tetragonal Pd7W [I4/mmm, No. 139], substitutional Cu impurity at the Pd site (Cu_{Pd}) (next to 8 Pd and 4 W), 3.57% Cu doping by DFT (PBEsol) → N(E) within ~0.4 eV of EF 0.837 states/eV per atom
orthorhombic IrTa [Pmma, No. 51] by r2SCAN-L → N(E) within ~0.4 eV of EF 0.776 states/eV per atom
tetragonal MgMnSn [P4/nmm, No. 129], substitutional Ca impurity at the Mg site (Ca_{Mg}), 1/8 substitution by HSEsol → N(E) within ~0.4 eV of EF 0.281 states/eV per atom, spin polarization P close to the Fermi level -19.08 %, net magnetic moment of the simulation cell (spin only) 33.68 Bohr magnetons, maximum site-projected spin moment 4.362 Bohr magnetons
Rh7Sn [Fm-3m], Pb substituting for Sn, 1 in 4 by WC → N(E) within ~0.4 eV of EF 1.149 states/eV per atom
orthorhombic CaGa6Ni2Pd2 [Amm2, No. 38] by HISS → N(E) within ~0.4 eV of EF 0.279 states/eV per atom, mixing enthalpy with respect to P-6m2 CaPd4Ga6 and P-6m2 CaNi4Ga6 -8.746 meV atom⁻¹
orthorhombic CuRu3Ti4 [Pmmm, No. 47], substitutional Sc impurity at the Ti site (Sc_{Ti}) (next to 4 Cu and 4 Ru), 1/16 substitution by DFT (PBEsol) → N(E) within ~0.4 eV of EF 0.609 states/eV per atom
orthorhombic La4Mg3 [Cmmm, No. 65], substitutional Sn impurity at the Mg site (Sn_{Mg}), 1/12 substitution by DFT-LDA → N(E) within ~0.4 eV of EF 1.309 states/eV per atom
NbGe2 [P3212], Mg substituting for Ge, 1 in 18 by hybrid DFT (HSE06) → N(E) within ~0.4 eV of EF 0.269 states/eV per atom